DFT-r2SCAN run on Ni5Eu (#191) finished: ε_2^inter(0.5 eV) = 76, ε_2^inter(0.75 eV) = 39, ε_2^inter(1 eV) = 37, ε_2^inter(1.25 eV) = 32, ε_2^inter(1.5 eV) = 26, ε_2^inter(2 eV) = 22
DFT-r2SCAN run on VCoRh2 (P4/mmm) finished: ε_2^inter(3 eV) = 25, ε_2^inter(5 eV) = 7.2
DFT-r2SCAN run on FeMnHf2 (#225) finished: ε_2^inter(3 eV) = 14, ε_2^inter(5 eV) = 10
DFT-r2SCAN run on BiSnRh2 (#187) finished: ε_2^inter(0.5 eV) = 11, ε_2^inter(0.75 eV) = 12, ε_2^inter(1 eV) = 28, ε_2^inter(1.25 eV) = 33, ε_2^inter(1.5 eV) = 17, ε_2^inter(2 eV) = 13
DFT-r2SCAN run on AlZr2Hf (#123) finished: ε_2^inter(3 eV) = 18, ε_2^inter(5 eV) = 11
DFT-r2SCAN run on CuAgZn (P4/nmm) finished: ε_2^inter(3 eV) = 5.1, ε_2^inter(5 eV) = 4.6
DFT-r2SCAN run on Y2Ir2Ge (C2/c) finished: ε_2^inter(0.5 eV) = 61, ε_2^inter(0.75 eV) = 42, ε_2^inter(1 eV) = 32, ε_2^inter(1.25 eV) = 25, ε_2^inter(1.5 eV) = 21, ε_2^inter(2 eV) = 15
DFT-r2SCAN run on Mg3Pt2In (Fd-3m) finished: ε_2^inter(3 eV) = 12, ε_2^inter(5 eV) = 4.1
DFT-r2SCAN run on Sc2GaGe (P21/m) finished: ε_2^inter(0.5 eV) = 29, ε_2^inter(0.75 eV) = 29, ε_2^inter(1 eV) = 19, ε_2^inter(1.25 eV) = 13, ε_2^inter(1.5 eV) = 14, ε_2^inter(2 eV) = 12
r2SCAN+rVV10 run on AgCa2Sb2 (#12) finished: ε_2^inter(0.5 eV) = 19, ε_2^inter(0.75 eV) = 18, ε_2^inter(1 eV) = 18, ε_2^inter(1.25 eV) = 16, ε_2^inter(1.5 eV) = 15, ε_2^inter(2 eV) = 12
DFT-r2SCAN run on Zr4C3N (#221) finished: ε_2^inter(3 eV) = 9.9, ε_2^inter(5 eV) = 10
DFT-r2SCAN run on GaSc6As2 (#189) finished: ε_2^inter(0.5 eV) = 32, ε_2^inter(0.75 eV) = 25, ε_2^inter(1 eV) = 15, ε_2^inter(1.25 eV) = 15, ε_2^inter(1.5 eV) = 17, ε_2^inter(2 eV) = 20
DFT-r2SCAN run on D022 TaAl3 (I4/mmm) finished: ε_2^inter(0.5 eV) = 6.7, ε_2^inter(0.75 eV) = 11, ε_2^inter(1 eV) = 12, ε_2^inter(1.25 eV) = 14, ε_2^inter(1.5 eV) = 15, ε_2^inter(2 eV) = 31
DFT-r2SCAN run on PdPt14Sb (Cmmm) finished: ε_2^inter(0.5 eV) = 125, ε_2^inter(0.75 eV) = 69, ε_2^inter(1 eV) = 43, ε_2^inter(1.25 eV) = 30, ε_2^inter(1.5 eV) = 25, ε_2^inter(2 eV) = 18
DFT-r2SCAN run on YRu4P3 (P4/mmm) finished: ε_2^inter(0.5 eV) = 78, ε_2^inter(0.75 eV) = 49, ε_2^inter(1 eV) = 26, ε_2^inter(1.25 eV) = 14, ε_2^inter(1.5 eV) = 12, ε_2^inter(2 eV) = 13
DFT-r2SCAN run on MgY6S8 (#225) finished: ε_2^inter(3 eV) = 0.34, ε_2^inter(5 eV) = 6.5